DFT results

K2PbIn2O6 (Cmcm) / DFT (r2SCAN) / magnetic moment per atom 0.0 μB/atom
BaCu2SnSe4 (BCTSe) (Ama2) / DFT (r2SCAN) / magnetic moment per atom 0.0 μB/atom